Within DFT-r2SCAN, cubic chromium cobalt ruthenium silicide CrCoRuSi [F-43m] is found to have an E_form of -0.33 eV atom⁻¹.

A (110) slab of tetragonal VP (vanadium phosphide) [I41md] was studied in DFT-r2SCAN, where its surface energy γ equals 2.24 J m-2.